Calculated properties

monoclinic NiZrHfGeSi [Cm, No. 8]; r2SCAN; D(E) averaged from about 0.4 eV below to about 0.4 eV above E<sub>F</sub> 0.481 states/eV per atom; mixing enthalpy with respect to C2/m Hf<sub>2</sub>NiGeSi and C2/m Zr<sub>2</sub>NiGeSi 1.394 meV atom⁻¹
triclinic Pd<sub>5</sub>Se<sub>2</sub> [P-1, No. 2], substitutional I impurity at the Se site (I<sub>Se</sub>), 1/8 substitution; OFR2; D(E) averaged from about 0.4 eV below to about 0.4 eV above E<sub>F</sub> 0.660 states/eV per atom